silver sulfide bromide (R3) by vdW-DF-cx → lowest optical phonon at the zone centre (negative if imaginary) 56.05 cm⁻¹
SnGeSi6 (R3m) by DFT-PBE → lowest optical phonon at the zone centre (negative if imaginary) 87.50 cm⁻¹
molybdenum diselenide, freestanding sheet, -2% biaxial strain in its plane by GFN1-xTB (tight binding) → lowest optical phonon at the zone centre (negative if imaginary) 143.8 cm⁻¹
tungsten disulfide, freestanding sheet, +0.8% uniaxial strain in its plane, at right angles to a shortest lattice vector by Stillinger-Weber (force field) → lowest optical phonon at the zone centre (negative if imaginary) 276.4 cm⁻¹
WMo3 (Cmmm), -4.5% uniaxial strain along [010] by DFT (r2SCAN) → lowest optical phonon at the zone centre (negative if imaginary) 94.57 cm⁻¹
ScGaN2 (P3m1), +2% biaxial strain in the (11-20) plane by DFT-PBE → lowest optical phonon at the zone centre (negative if imaginary) 138.9 cm⁻¹, mean electronic relative permittivity 6.676, long-wavelength refractive index (mean over directions) 2.584
NbZr3O8 (Pmm2) by SevenNet-0 (machine-learned potential) → lowest optical phonon at the zone centre (negative if imaginary) 92.05 cm⁻¹
B4 magnesium sulfide by DFT-PBEsol → lowest optical phonon at the zone centre (negative if imaginary) 84.41 cm⁻¹, mean electronic relative permittivity 4.114, long-wavelength refractive index (mean over directions) 2.028, birefringence (extraordinary less ordinary index) 0.029; vs measured: MgS (B1, Fm-3m): refractive index 2.271 (at 589 nm); MgS (rock-salt, Fm-3m): electronic permittivity 5.11
GeSi2 (Imm2), +1.6% biaxial strain in the (001) plane by Tersoff (force field) → lowest optical phonon at the zone centre (negative if imaginary) 150.8 cm⁻¹
Mn5Ga3 (P63/mcm) by PET-OMat-S (machine-learned potential) → lowest optical phonon at the zone centre (negative if imaginary) 50.43 cm⁻¹
Pb2SSe (R-3m) by PET-MAD-S 1.6 (machine-learned potential) → lowest optical phonon at the zone centre (negative if imaginary) 45.61 cm⁻¹
h-BN (P63/mmc), -0.75% biaxial strain in the (0001) plane by GFN1-xTB (tight binding) → lowest optical phonon at the zone centre (negative if imaginary) 18.37 cm⁻¹
CdHgSe2 (P3m1), -1.5% uniaxial strain along [1-100] by PET-OMat-S (machine-learned potential) → lowest optical phonon at the zone centre (negative if imaginary) 28.11 cm⁻¹
TaLi2 (Cmmm) by MACE-MPA-0 (machine-learned potential) → lowest optical phonon at the zone centre (negative if imaginary) -104.7 cm⁻¹
SnCdSSe, freestanding sheet by DFT-PBEsol → lowest optical phonon at the zone centre (negative if imaginary) 60.55 cm⁻¹
Pt3Au (Pm-3m), on the lattice of Ni3Au by EAM (force field) → lowest optical phonon at the zone centre (negative if imaginary) 130.6 cm⁻¹
wurtzite BP (P63mc), at 5 GPa by DFT (LDA) → lowest optical phonon at the zone centre (negative if imaginary) 210.8 cm⁻¹, mean electronic relative permittivity 9.153; vs measured: BP (F-43m) at ambient pressure: electronic permittivity 7.8 (300 K)
cadmium chloride, freestanding sheet, +2% uniaxial strain in its plane, at right angles to a shortest lattice vector by DFT-PBEsol → lowest optical phonon at the zone centre (negative if imaginary) 123.0 cm⁻¹
Ge5Si (Imm2), +1% biaxial strain in the (001) plane, other dimensions held by DFT-PBEsol → lowest optical phonon at the zone centre (negative if imaginary) 76.57 cm⁻¹
gallium nitride, +1.5% biaxial strain in the (0001) plane, other dimensions held by DFT-PBEsol → lowest optical phonon at the zone centre (negative if imaginary) 139.7 cm⁻¹, mean electronic relative permittivity 6.017, long-wavelength refractive index (mean over directions) 2.453; vs measured: unstrained GaN (P63mc): refractive index 2.29 (300 K, infrared); unstrained GaN (wurtzite, P63mc): electronic permittivity 5.35 (high-frequency)
Li2In2SeS3 (C2) by DFT-PBEsol → lowest optical phonon at the zone centre (negative if imaginary) 74.23 cm⁻¹, mean electronic relative permittivity 5.383, long-wavelength refractive index (mean over directions) 2.320
β-MoSi2 (P6222) by DFT-PBE → lowest optical phonon at the zone centre (negative if imaginary) 191.6 cm⁻¹
In5ScN6 (P31m) by r²SCAN+D3(BJ)-ATM → lowest optical phonon at the zone centre (negative if imaginary) 92.85 cm⁻¹
Ba2BiTaO6 (I4/m) by DFT (r2SCAN) → lowest optical phonon at the zone centre (negative if imaginary) -25.98 cm⁻¹
GeHf5N8 (I-4) by PET-OMat-S (machine-learned potential) → lowest optical phonon at the zone centre (negative if imaginary) 69.96 cm⁻¹
Ge7C (P-43m) by DFT-PBEsol → lowest optical phonon at the zone centre (negative if imaginary) 79.82 cm⁻¹
Sn3Si7 (R3m), -2.4% biaxial strain in the (0001) plane by DFT (r2SCAN) → lowest optical phonon at the zone centre (negative if imaginary) 46.88 cm⁻¹
Mg2GeSiO6 (Cc) by SevenNet-0 (machine-learned potential) → lowest optical phonon at the zone centre (negative if imaginary) 91.99 cm⁻¹
In2CS (P3m1), +2% biaxial strain in the (0001) plane by MACE-MPA-0 (machine-learned potential) → lowest optical phonon at the zone centre (negative if imaginary) 49.89 cm⁻¹
4H-germanium (P63/mmc), +2.25% biaxial strain in the (10-10) plane by optB88-vdW → lowest optical phonon at the zone centre (negative if imaginary) 45.19 cm⁻¹
titanium orthosilicate (I-4), on the lattice of GeSiO4 by DFT-PBE → lowest optical phonon at the zone centre (negative if imaginary) 122.5 cm⁻¹
InGaP2 (P3m1), -3% biaxial strain in the (0001) plane by GFN1-xTB (tight binding) → lowest optical phonon at the zone centre (negative if imaginary) 37.09 cm⁻¹